Calculations on the (010) surface of PbSn2Te3 (space group Immm) (15.9 Å film) with PBEsol yield a surface energy γ of 0.24 J m⁻². With r2SCAN, we obtain for monoclinic Bi2SbAs5Te6 (space group Pm) a mixing enthalpy with respect to Pm Bi3As5Te6 and Pm Sb3As5Te6 of -2.399 meV/atom. With r²SCAN+SOC, we obtain for the Na(Ca) defect in tetragonal CaRhAl5 (space group P4/mmm) (substitution level 1/4) (remark: doubtful) an average DOS within approximately ±0.4 eV of the Fermi level of 0.345 states/eV per atom. With HSE06, we obtain for the (001) surface of PdCu2 (space group I4/mmm) (17.8 Å film) (remark: doubtful: it includes the strain energy of another functional's geometry) a surface energy γ of 1.44 J m⁻². With SOGGA, we obtain for the I(S) defect (site 2 of 3) in triclinic Re2S3Te (space group P-1) (substitution level 1/18) (remark: doubtful: it includes the strain energy of another functional's geometry) an energy of substitution of 2.15 eV. Calculations on the Rh(Co) defect in hexagonal Co3Si (space group P63/mmc) (substitution level 1/18) with HSE06 yield an average DOS within approximately ±0.4 eV of the Fermi level of 0.483 states/eV per atom. With DD-r²SCANH, we obtain for cubic LaInF6 (space group Fm-3m) a computed largest gap near EF of 11.99 eV and a computed energy gap between occupied and unoccupied states of 11.99 eV. Calculations on a (110)-oriented cubic MgTiIrGa surface (space group F-43m) (t_film = 15.3 Å) with LDA yield a workfunction of 3.75 eV. With PBEsol, we obtain for the V(O)× defect (3-fold site) in monoclinic AgInSeO5 (space group C2/c) (32-atom supercell, referenced to the pure elements) an energy of formation of 2.39 eV. With r2SCAN, we obtain for a (100)-oriented triclinic Na3LiWO5 surface (space group P-1) (t_film = 10.4 Å) a surface energy γ of 0.98 J m⁻². With OFR2, we obtain for the Ga(Al) defect in tetragonal YZn2Al2 (space group I4/mmm) (substitution level 1/10) (remark: doubtful: it includes the strain energy of another functional's geometry) an energy of substitution of -0.01 eV. Calculations on a (100)-oriented tetragonal BaAl2Sn2 surface (space group I4/mmm) (t_film = 9.3 Å) with TASK yield a workfunction of 3.80 eV.